Computed values

| crystal | symmetry | case | functional | remark | result |
|---|---|---|---|---|---|
| ordered Hf0.5Zr0.5O2 | Pc | Va_{O}–W_{Hf}, polar orthorhombic phase, Hf and Zr in alternate (001) planes, charge -1, spin 1/2, on the O site with 1 Hf and 2 Zr at a mean 2.11 Å, about C1 symmetry, nucleus: O with 2 Zr at 2.02 to 2.19 Å and 1 Hf at 2.11 Å, 3.56 Å from the atom with the most spin | HSE06 | this charge is never the stable one; the ground state is unsure | principal ¹⁷O hyperfine value (smallest in size) -2.73 MHz; principal ¹⁷O hyperfine value (middle in size) -2.74 MHz; principal ¹⁷O hyperfine value (largest in size) -7.46 MHz; core-polarization part of the isotropic ¹⁷O hyperfine coupling 1.14 MHz |
| amorphous In-Ga-Zn oxide (In:Ga:Zn = 2:1:2) | - | H atom (of a hydroxyl; nearest O at 1.008 and 1.64 Å; its O has In at 2.10 Å (which has 5 O), In at 2.20 Å (6 O)) at interstitial H (charge +1; as a hydroxyl; nearest metals Zn at 2.5 Å, In at 2.6 Å, In at 2.7 Å, Zn at 2.9 Å and In at 3.1 Å) | HSE06 on r2SCAN geometries | such values missed their lab check, which had only other elements; a learned potential made the glass | quadrupole coupling C_Q of ²H 0.175 MHz; field-gradient asymmetry η 0.11 |